DFT-HSE06 gives the In_Hf–V_O pair in m-hafnium oxide an association energy ((In_Hf–V_O)[2+] formed from In_Hf[0] + V_O[2+], positive if bound) of 0.69 eV, an association energy ((In_Hf–V_O)[1+] formed from In_Hf[1-] + V_O[2+], positive if bound) of 1.04 eV, an association energy ((In_Hf–V_O)[1-] formed from In_Hf[1-] + V_O[0], positive if bound) of 1.65 eV, an association energy ((In_Hf–V_O)[2-] formed from In_Hf[1-] + V_O[1-], positive if bound) of 1.51 eV and an association energy ((In_Hf–V_O)[3-] formed from In_Hf[1-] + V_O[2-], positive if bound) of 1.48 eV.

DFT-HSE06 predicts that the Hf_Al–H_i pair in alpha-alumina (remark: some electrons of Hf_Al(-2) may be the host's own) has an association energy (Fermi energy at the conduction band edge, positive if bound) of 0.74 eV.

DFT-r2SCAN gives the Hf_Zr–Si_Zr pair in baddeleyite (zirconia) (remark: some electrons of Hf_Zr–Si_Zr(-2) may be the host's own; some electrons of Si_Zr(-2) may be the host's own) an association energy ((Hf_Zr–Si_Zr)[2-] formed from Hf_Zr[0] + Si_Zr[2-], positive if bound) of 0.02 eV.